Simulation summary

- MnFeNi₆ intermetallic (P4/mmm, no. 123), +1.6% isotropic strain within the (001) plane: PBE lattice parameter a 5.108 Å, c-axis length 3.497 Å, ρ 8.424 g/cm^3, average distance from each atom to its closest neighbor 2.505 Å, shortest Fe–neighbor distance in the first coordination shell 2.497 Å, longest center-to-vertex distance in the Fe coordination polyhedron 2.554 Å
- CdHgSeTe (R3m, no. 160): MACE-MPA-0 (machine-learned potential) mean atomic volume 33.6 Å3/atom